Calculated properties

Task: estimate the r2SCAN+rVV10 with HSE06 band edges result for SrBiO3(010) covered by RbErS2(10-14) (remark: 4f levels left out).
Answer: Ev(RbErS2) - Ev(SrBiO3) 0.0868 eV and Ec(RbErS2) - Ec(SrBiO3) 2.16 eV

Task: estimate the r2SCAN+rVV10 with HSE06 band edges result for rhombohedral indium monoselenide (0001) covered by RbTmO2(0001) (remark: 4f levels left out).
Answer: Ev(RbTmO2) - Ev(InSe) 0.690 eV and Ec(RbTmO2) - Ec(InSe) 4.68 eV

Task: estimate the r2SCAN+rVV10 with HSE06 band edges result for magnesium hydride (100) covered by hexagonal molybdenum ditelluride (0001).
Answer: Ev(MoTe2) - Ev(MgH2) 1.86 eV and Ec(MoTe2) - Ec(MgH2) -1.81 eV

Task: estimate the r2SCAN+rVV10 with HSE06 band edges result for AlGaN2(100) [wurtzite (11-20)] covered by triclinic HZO(001) [baddeleyite (001)].
Answer: Ev(HfZrO4) - Ev(AlGaN2) -1.08 eV and Ec(HfZrO4) - Ec(AlGaN2) -0.102 eV

Q: What does r2SCAN+rVV10 with HSE06 band edges give for cubic cadmium sulfide (100) covered by zirconium triselenide (101)?
A: The Ev(ZrSe3) - Ev(CdS) is 0.342 eV and the Ec(ZrSe3) - Ec(CdS) is -0.821 eV.

Q: What does r2SCAN+rVV10 with HSE06 band edges give for gallium arsenide (100) covered by NaTmS2(10-14) (remark: 4f levels left out)?
A: The Ev(NaTmS2) - Ev(GaAs) is -2.14 eV and the Ec(NaTmS2) - Ec(GaAs) is -0.281 eV.

Task: estimate the r2SCAN+rVV10 with HSE06 band edges result for strontium telluride (100) covered by Ba2ZnAs2(010).
Answer: Ev(Ba2ZnAs2) - Ev(SrTe) 0.853 eV and Ec(Ba2ZnAs2) - Ec(SrTe) -0.228 eV

Task: estimate the r2SCAN+rVV10 with HSE06 band edges result for BST50(110) [perovskite (100)] covered by MgMoN2(10-12).
Answer: Ev(MgMoN2) - Ev(BaSrTi2O6) 3.27 eV and Ec(MgMoN2) - Ec(BaSrTi2O6) 1.24 eV

Task: estimate the r2SCAN+rVV10 with HSE06 band edges result for F-43m ZnS(100) on Fm-3m RbCl(100), fit 2.
Answer: Ev(ZnS) - Ev(RbCl) 2.27 eV and Ec(ZnS) - Ec(RbCl) -0.615 eV

Q: What does r2SCAN+rVV10 with HSE06 band edges give for RbLuO2(0001) covered by cadmium diphosphide (110)?
A: The Ev(CdP2) - Ev(RbLuO2) is 0.167 eV and the Ec(CdP2) - Ec(RbLuO2) is -2.89 eV.

Q: What does r2SCAN+rVV10 with HSE06 band edges give for ThNiSn(110) covered by lithium bromide (100), fit 2?
A: The Ev(LiBr) - Ev(ThNiSn) is -3.69 eV and the Ec(LiBr) - Ec(ThNiSn) is 2.21 eV.

Task: estimate the r2SCAN+rVV10 with HSE06 band edges result for germanium monosulfide (100) covered by barium triselenide (100).
Answer: Ev(BaSe3) - Ev(GeS) -1.07 eV and Ec(BaSe3) - Ec(GeS) -0.898 eV

Task: estimate the r2SCAN+rVV10 with HSE06 band edges result for CsCuO(010) covered by calcium chromate (100).
Answer: Ev(CaCrO4) - Ev(CsCuO) -2.89 eV and Ec(CaCrO4) - Ec(CsCuO) -1.52 eV

Task: estimate the r2SCAN+rVV10 with HSE06 band edges result for silicon(110) covered by ilmenite-type calcium stannate (01-12).
Answer: Ev(CaSnO3) - Ev(Si) -3.46 eV and Ec(CaSnO3) - Ec(Si) 0.228 eV

Task: estimate the r2SCAN+rVV10 with HSE06 band edges result for indium monoselenide (0001) (P63/mmc) covered by hexagonal molybdenum disulfide (0001).
Answer: Ev(MoS2) - Ev(InSe) 0.172 eV and Ec(MoS2) - Ec(InSe) 0.497 eV

Q: What does r2SCAN+rVV10 with HSE06 band edges give for Ba2OTe(001) covered by gallium arsenide (100)?
A: The Ev(GaAs) - Ev(Ba2OTe) is 0.890 eV and the Ec(GaAs) - Ec(Ba2OTe) is -0.220 eV.